r2SCAN predicts that CrTlSe2 (R-3m) has a net magnetic moment of 0.8 μB/atom.
r2SCAN predicts that MoNbK3O7 (Cmc21) has a theoretical band gap of 2.3 eV.